Computed values

## gallium carbide (Ga₄C₃) (#166), biaxial ε∥ = +0.8%, (0001) plane
r2SCAN results
lowest optical phonon frequency at Γ (imaginary shown as negative): 98.07 cm-1